{"compound": "Ru(0001) (clean surface)", "system": "H2 adsorbed on a full inhibitor layer of acetic acid (bound by AcOH → C2H3O2* + ½ H2; 7.6 per nm²), 1.57 nm² cell", "method": "optB88-vdW//r2SCAN+rVV10", "remark": "r2SCAN+rVV10 missed its lab check on layers' densities and losses; includes a rearrangement of the surface", "molecular adsorption energy (negative if bound) [eV]": 0.08}
{"compound": "bare W(110)", "system": "Mo(C6H6)2 adsorbed on a full inhibitor layer of butanethiol (bound by BuSH → C4H9* + S* + ½ H2; 2.7 per nm²), less one molecule per cell,, 1.48 nm² cell", "method": "r2SCAN+rVV10", "remark": "not checked against measurements; a structure isn't fully relaxed; the inhibitors move aside, over an unknown barrier", "molecular adsorption energy (negative if bound) [eV]": -2.64}
{"compound": "amorphous Al2O3 with 7.2 OH per nm²", "system": "MoCl5 adsorbed on a full inhibitor layer of (dimethylamino)trimethylsilane (bound by SiMe3(NMe2) + H* → SiC3H9* + C2H7N; 2.7 per nm²), less one molecule per cell,, 1.11 nm² cell", "method": "rev-vdW-DF2//r2SCAN+rVV10", "remark": "not checked against measurements; one patch of a glass that a learned potential made; the slab has a lower form", "molecular adsorption energy (negative if bound) [eV]": -1.22}
{"compound": "non-crystalline HfO₂ with 6.7 surface OH groups per square nanometer", "system": "methoxo(methyl)bis(methylcyclopentadienyl)hafnium adsorbed on a full inhibitor layer of acetylacetone (enol) (bound by Hacac + OH* → C5H7O2* + H2O; 3.3 per nm²), less one molecule per cell,, 1.19 nm² cell", "method": "r2SCAN+rVV10", "remark": "not checked against measurements; one patch of a glass that a learned potential made", "molecular adsorption energy (negative if bound) [eV]": -0.86}
{"compound": "non-crystalline Ta₂O₅ with 4.7 surface OH groups per square nanometer", "system": "H2 adsorbed on a full inhibitor layer of aniline (bound by aniline + OH* → C6H6N* + H2O; 3.9 per nm²), 1.27 nm² cell", "method": "ωB97M-V//r2SCAN+rVV10", "remark": "r2SCAN+rVV10 missed its lab check on layers' densities and losses; one patch of a glass that a learned potential made; the slab has a lower form", "molecular adsorption energy (negative if bound) [eV]": -0.13}
{"compound": "bare TiN(100) surface", "system": "tricarbonyl(1,3-cyclohexadiene)ruthenium adsorbed on a full inhibitor layer of acetic acid (bound by AcOH → C2H3O2* + ½ H2; 5.6 per nm²), less one molecule per cell,, 1.78 nm² cell", "method": "optB88-vdW//r2SCAN+rVV10", "remark": "not checked against measurements", "molecular adsorption energy (negative if bound) [eV]": -1.40}
{"compound": "non-crystalline SiO₂ with 4.1 surface OH groups per square nanometer", "system": "Mo(CO)6 adsorbed on a full inhibitor layer of 1,3-dimethylimidazol-2-ylidene (bound by IMe + H* → C5H9N2*; 0.7 per nm²), 1.45 nm² cell", "method": "ωB97M-V//r2SCAN+rVV10", "remark": "not checked against measurements; one patch of a glass that a learned potential made; the slab has a lower form", "molecular adsorption energy (negative if bound) [eV]": -0.64}
{"compound": "NH₂/NH-terminated amorphous Si₃N₄ (4.3 NH₂/nm², 4.3 NH/nm²)", "system": "Mo(CO)6 adsorbed on a full inhibitor layer of methanesulfonic acid (bound by MeSO3H + NH2* → CH3SO3* + NH3; 3.4 per nm²), less one molecule per cell,, 1.16 nm² cell", "method": "r2SCAN+rVV10", "remark": "not checked against measurements; one patch of a glass that a learned potential made; the slab has a lower form", "molecular adsorption energy (negative if bound) [eV]": -0.70}
{"compound": "Cu(111) (clean surface)", "system": "imidazole adsorbed, 0.88 nm² cell", "method": "r2SCAN+rVV10", "molecular adsorption energy (negative if bound) [eV]": -1.03}
{"compound": "Mo(110) (clean surface)", "system": "bis(ethylcyclopentadienyl)ruthenium adsorbed on a full inhibitor layer of butanethiol (bound by BuSH → C4H9S* + ½ H2; 5.9 per nm²), 1.54 nm² cell", "method": "rev-vdW-DF2//r2SCAN+rVV10", "remark": "not checked against measurements", "molecular adsorption energy (negative if bound) [eV]": -0.44}
{"compound": "bare Pt(111)", "system": "tetrakis(ethylmethylamido)hafnium adsorbed, 1.07 nm² cell", "method": "optB88-vdW//r2SCAN+rVV10", "remark": "not checked against measurements; crowded by its periodic images; its electronic state is in doubt", "molecular adsorption energy (negative if bound) [eV]": -3.65}
{"compound": "hydroxylated monoclinic ZrO2(-111), with 4.5 bridging OH per nm²", "system": "HfCl4 adsorbed on a full inhibitor layer of bis(dimethylamino)dimethylsilane (bound by SiMe2(NMe2)2 + H* → SiC4H12N* + C2H7N; 2.3 per nm²), 1.33 nm² cell", "method": "optB88-vdW//r2SCAN+rVV10", "remark": "not checked against measurements; the reference layer relaxed to a lower form", "molecular adsorption energy (negative if bound) [eV]": -0.47}